DFT results

When solid Ti(C9H7)(NMe2)Cl2 (C9H7 has SMILES c1cc[c-]2cccc2c1) (molecular crystal, P212121, Z = 4 (primitive cell)) is calculated with rev-vdW-DF2, the shortest intermolecular Ti···C distance is 4.23 Å.